dreyerite (BiVO4)
functional: r²SCAN+rVV10
ρ: 6.31 g/cc
signed distance to the hull of all other phases (positive above): 18 meV atom⁻¹
cohesive energy: 5.28 eV per atom
experimental value: density = 6.25 g/cm³ (dreyerite, X-ray)

monoclinic lithium tantalum oxide Li3TaO4 (space group P2/c)
functional: r2SCAN
ρ: 5.93 g/cc
signed distance to the hull of all other phases (positive above): -25 meV atom⁻¹
cohesive energy: 5.72 eV per atom

TiAu4 (space group I4/m)
functional: r2SCAN
ρ: 16.34 g/cc
signed distance to the hull of all other phases (positive above): -12 meV atom⁻¹
total density of states (TDOS) at E_F: 0.38 per eV per atom

zeta′-Au5Sn
functional: r2SCAN
ρ: 16.60 g/cc
signed distance to the hull of all other phases (positive above): 36 meV atom⁻¹
cohesive energy: 3.40 eV per atom
total density of states (TDOS) at E_F: 0.28 per eV per atom
experimental value: density = 17.08 g/cm³ (ζ', hcp)

tetragonal Ga4SnSb2Te (space group I-42m)
functional: r²SCAN+rVV10
ρ: 5.51 g/cc
signed distance to the hull of all other phases (positive above): 21 meV atom⁻¹
cohesive energy: 3.15 eV per atom

orthorhombic Na2RuONBr5 (space group Pnma)
functional: r²SCAN+rVV10
ρ: 3.74 g/cc
signed distance to the hull of all other phases (positive above): 74 meV atom⁻¹
cohesive energy: 3.34 eV per atom

hexagonal intermetallic CaAg2Al3 (space group P6/mmm)
functional: PBEsol
ρ: 4.93 g/cc
signed distance to the hull of all other phases (positive above): -27 meV atom⁻¹
total density of states (TDOS) at E_F: 0.27 per eV per atom

tetragonal intermetallic Zr2Be2Zn (space group P4/mbm)
functional: r2SCAN
ρ: 5.72 g/cc
signed distance to the hull of all other phases (positive above): -9 meV atom⁻¹
cohesive energy: 4.35 eV per atom
total density of states (TDOS) at E_F: 0.27 per eV per atom